SF₆ on α-cristobalite SiO₂(101) with 4.9 Si-CH₃/nm², adsorbed without dissociation, 0.61/nm² by RPBE-D3//r²SCAN+rVV10 (remark: not checked against measurements) -> adsorption energy E_ads (negative = exothermic) -0.19 eV